First-principles data

Crystal & Symmetry & System & Method & Remark & Result \\
\hline
ZnTe & F-43m & in tension along [110], other stresses relaxed & DFT-r2SCAN & - & true tensile stress at 30% strain 7.64 GPa; true tensile stress at 32.5% strain 7.53 GPa \\
clean Si(001)-2×1 & - & band of the antisymmetric Si-H stretch of SiH2 bonded to Cl and Ge (one mode per cell) at the reacting site after the step SiH3Cl(g) → SiH2Cl* + H* (at neighbouring atoms of two dimers in one row (bare Si and bare Ge)), 2.4 nm² cell & DFT-PBEsol & not checked against measurements; the product may have lower forms & absolute IR intensity A per cell (E-field perpendicular to the surface) 0.0 km/mol \\
m-HfO$_2$ & - & substitutional Rh impurity at the Hf site ($\mathrm{Rh_{Hf}}$), charge +1, spin 1, about C1 symmetry, nucleus: Rh with 6 O at 1.84 to 2.14 Å, part of the defect and with the most spin & r2SCAN on HSE06 geometries & - & Voronoi spin population of the atom 1.085 electrons \\
low-cristobalite SiO$_2$(101) (single-silanol coverage: 4.9 nm⁻²) & - & band of the Hf-O stretch of O bonded to Hf and In (mixed with the motion of the slab's own bonds; one mode per cell) at the reacting site after the step Hf-O-H* + InMe3 → Hf-O-InMe2* + CH4 (earlier: HfCl4 binds at O-H and loses Cl as HCl, then H2O replaces the grafted group's Cl with OH, releasing HCl (three times)), 1.6 nm² supercell & r2SCAN+rVV10 & not checked against measurements; the product may have lower forms; less sure, as it couples to atoms that were held & absolute IR intensity A per cell (E-field perpendicular to the surface) 45 km/mol \\
amorphous Ga-Zn-O with Ga:Zn = 5:1 & - & O atom (bonded to 2 Ga and 1 Zn; 3.69 Å from the defect) at an O vacancy holding two H (charge +2; as one H on metal and a hydroxyl; the missing O was bonded to 3 Ga; nearest metals Ga at 1.8 Å, Ga at 1.8 Å, Ga at 2.5 Å, Ga at 3.3 Å and Ga at 3.4 Å) & HSE06 on r2SCAN geometries & such values missed their lab check; a learned potential made the glass & ¹⁷O NMR quadrupolar coupling parameter C_Q 5.43 MHz \\
alpha-Al2O3 & R-3c & Ca on Al's site next to Hf on Al's site, charge +1, spin 1/2, about C1 symmetry, nucleus: Al with 6 O at 1.84 to 1.97 Å, 1.87 Å from the atom with the most spin & PBEsol on HSE06 geometries & the isotropic part lacks core polarization & isotropic component of the aluminum-27 hyperfine interaction -9.52 MHz; ²⁷Al anisotropic hyperfine constant b (A∥ = a + 2b) 0.61 MHz \\
a 5-atom Zn cluster on Ru(0001), with a full layer of H in fcc hollows & - & unreacted with the surface & DFT-PBEsol & the same calculation in r2SCAN+rVV10 missed its lab check; a larger cell may hold a lower, longer shape & relative energy of the upright or heaped isomer with respect to the flat-lying isomer 0.40 eV \\
monoclinic ZrO2 & P21/c & Tc on Zr's site, net spin 0 μB at charge +3 and 1 μB at charge +2 & DD-r2SCAN & such values missed their lab check & reorganisation energy λ for q = +3, starting at the q = +2 equilibrium geometry 0.85 eV; mean number of phonons emitted (Huang–Rhys factor) on relaxing in charge state +3 from the charge +2 geometry 18; effective phonon frequency ħΩ for charge state +3 in the +3/+2 configuration coordinate diagram 38 meV; reorganisation energy λ for q = +2, starting at the q = +3 equilibrium geometry 0.95 eV; mean number of phonons emitted (Huang–Rhys factor) on relaxing in charge state +2 from the charge +3 geometry 21; effective phonon frequency ħΩ for charge state +2 in the +3/+2 configuration coordinate diagram 38 meV \\